With r²SCAN+D3(BJ), we obtain for Xe (Im3̄m) a V/N of 62.9 Å³ per atom. Calculations on NaScAs₂O₇ (C2) (-1% biaxial strain in the (001) plane) with hybrid DFT (HSE06) yield a longest As bond length in the first coordination shell of 1.752 Å and a strain component in the direction normal to (001) of 0.977 %. With HSE06+BSE, we obtain for GeTiO₃ (P4mm) (at 12 GPa) an E_b (lowest direct exciton) of 0.323 eV and a n(589 nm) with excitonic effects of 2.692. Calculations on TaNb2VN4 (Pmm2) (+3% biaxial strain in the (001) plane) with DFT (r2SCAN) yield a lowest zone-center optical phonon frequency (negative if imaginary) of 164.0 cm⁻¹. With r²SCAN+D4, we obtain for AgAl₂S₄ (P4̄2m) a ΔH_f of -0.92 eV atom⁻¹. With hybrid DFT (HSE06), we obtain for Ga₂Te₃ (Fddd) a calculated band gap of 0.00 eV. In the lab, Ga2Te3 (sphalerite, F-43m) shows a band gap of 1.35 eV (298 K). With PET-OMat-S (machine-learned potential), we obtain for Mg₄Ti₄FeRu₃Ni₄ (P4̄3m) a longitudinal sound velocity v_l (polycrystalline) of 5.896 km/s, a transverse acoustic velocity v_T in polycrystalline form of 3.183 km/s and an elastic Debye temperature θ_D of 439.6 K. With revTPSS, we obtain for CaSbAsO₆ (P312) a V/N of 12.7 Å³ per atom. Calculations on MnNi₃Pd (I4mm) with HSEsol yield a calculated band gap of 0.00 eV. With DFT (r2SCAN), we obtain for Hf2Zr2RuRh3 (Cm) an average DOS within approximately ±0.4 eV of the Fermi level of 0.435 states/eV per atom and an energy relative to the Amm2 ordering with 40% unlike pairs of 15.80 meV atom⁻¹. Calculations on Li₂CdGeS₄ (I4̄2m) with PET-MAD-S 1.6 (machine-learned potential) yield a ΔH_f of -1.02 eV atom⁻¹. Calculations on Ba₂UMgS₆ (Fm3̄m) with DFT (r2SCAN) yield a ΔH_f of -1.91 eV atom⁻¹.